a-HfO₂ with a surface OH coverage of 6.7 per nm², reaction [C6H6N]* + InMe3 → Me* + [C6H6N]InMe2 (InMe3 = trimethylindium) at a full inhibitor layer of aniline (bound by aniline + OH* → C6H6N* + H2O; 4.2 per nm²), 1.19 nm² cell, gas at 10 Pa by transition-state theory on ωB97M-V//r²SCAN+rVV10 (remark: not checked against measurements; one patch of a glass that a learned potential made; with estimated vibrations) -> log10(k/s⁻¹) from the adsorbed state at 250 °C -7.4